Within vdW-DF, CsHF2 (space group R-3m) is found to have a lowest zone-center optical phonon frequency (negative if imaginary) of 86.63 cm^-1.

Within SevenNet-0+D3(BJ) (machine-learned potential), ZnSnSb₂ (space group I4̄2d, No. 122) (under biaxial strain of +1.5% in the (110) plane) is found to have a lowest zone-center optical phonon frequency (negative if imaginary) of 41.40 cm^-1.

TiW3 (space group P4/mmm) was studied in PET-MAD-S 1.6 (machine-learned potential), where its lowest zone-center optical phonon frequency (negative if imaginary) equals 140.5 cm^-1.

Within r²SCAN, Mg2CdZnO4 (space group Cm) (+1% biaxial strain in the (001) plane, other dimensions held) is found to have a lowest zone-center optical phonon frequency (negative if imaginary) of 78.39 cm^-1, an average ε∞ of 3.668 and an orientationally averaged refractive index in the long-wavelength limit of 1.915.